Computed values

crystal  symmetry  functional  frequency of the highest polar LO mode [cm^-1]
MgSbF₆  R3̄  r²SCAN and HSE06  574
LaSc₃S₆  P2₁/m  DFT-r2SCAN  392
Ba₅Ga₄Te₄S₇  Imm2  r²SCAN and r²SCAN+rVV10  393
KMgP  P4/nmm  DFT-r2SCAN  365
Tl₂Ti(IO₃)₆  R3̄  DFT-r2SCAN  822
ZnMnO2  I-42d  r²SCAN+U and HSE06  575
Na₃BiMg₂O₆  C2/m  DFT-r2SCAN  617
cubic sodium antimonate  Fd3̄m  DFT-r2SCAN  798
NaBa₂IO₆  Fm3̄m  DFT-r2SCAN  734
Ni2CrO2(BO3)  Pbam  r²SCAN+U and HSE06  1357
MnV₂TeO₇  P1̄  r²SCAN+U and HSE06  941
Sr₂SnBiP  P2₁/m  r²SCAN and r²SCAN+rVV10  315